[HSE] YCuO₃ (space group Pnma, No. 62): computed energy band gap = 1.6 eV
[HSE] AgVF₅ (space group C2/c, No. 15): computed energy band gap = 2.5 eV